Computed values

r2SCAN+U and HSE06 predicts that Ca3Mn2Si4O14 (C2/c) has a ν of the strongest IR band of 926 cm⁻¹, an intensity of the strongest infrared line of 1764 km/mol, an IR intensity summed over all modes of 17123 km/mol and a max. polar LO freq. of 1089 cm⁻¹.
r2SCAN and r2SCAN+rVV10 predicts that AlGaSe3 (Cmc2_1) (remark: signs depend on the cell's orientation) has an electronic term of the EO tensor element r33 of -0.79 pm/V, an electronic term of the EO tensor element r23 of 0.63 pm/V, an electronic term of the EO tensor element r42 of 0.45 pm/V, an electronic term of the EO tensor element r13 of 0.20 pm/V and an electronic term of the EO tensor element r51 of 0.18 pm/V.